First-principles data

r2SCAN gives AuNbV (Cmmm, No. 65) a mean separation ⟨d⟩ between vanadium and its 12 closest neighbors of 2.852 Å.